DFT results

## 3C-SiC, iron substitutional on carbon (Fe_C), charge state +1, 1 unpaired electron, off-center Fe, resembling a vacancy-interstitial pair, phonon-carrier scattering neglected
HSE06 (partly with r²SCAN force constants) + T-matrix and Boltzmann transport results
remark: the same calculation in r2SCAN missed its lab check on dopants that give free carriers; the defect's scattering is probably a little low; leaves out scattering by the defect's spin or reorientation; may not be converged in the phonon mesh; from a small supercell, whose images affect the defect strongly
n_defect for a 10% reduction in κL at room temperature: 1.5e+18 cm^-3
n_defect for a 50% reduction in κL at room temperature: 3.1e+19 cm^-3

## clean W(110), reaction HfCp2Cl2 → C10H9Cl2Hf* + H* (by C-H scission; HfCp2Cl2 = dichlorobis(cyclopentadienyl)hafnium) at a full inhibitor layer of acetic acid (bound by AcOH → C2H3O2* + ½ H2; 7.4 per nm²), supercell area of 1.48 nm²
optB88-vdW//r²SCAN+rVV10 results
remark: not checked against measurements; from a constrained structure, not a true saddle; the inhibitors move aside, over an unknown barrier
apparent activation energy relative to the separated reactants: 5.81 eV
reaction barrier from the adsorbed state: 6.47 eV
inhibitor-induced shift in transition-state energy (inhibited minus uninhibited surface, each at its best site): 7.34 eV

## c-In2O3, vanadium substitutional on indium, charge +2, on the In site with 6 O at 2.13 to 2.23 Å, atom: In with 6 O at 2.10 to 2.33 Å, 3.8 Å from the defect
r2SCAN meta-GGA results
ground-state Bader charge of In: 1.93 e
Bader charge difference Δq of In (defective minus pristine crystal): 0.00 e

## Si(111) with each topmost Si atom capped by a single H, band of the twist of CH2 bonded to C and N (3 modes per cell) at the reacting site after the step Si-H* + Hf(NEtMe)4 → Si-Hf(NEtMe)3* + HNEtMe, simulation cell of 1.2 nm²
r²SCAN+rVV10 results
remark: the product may have lower forms
relative contribution of the named vibration to the band: 60 %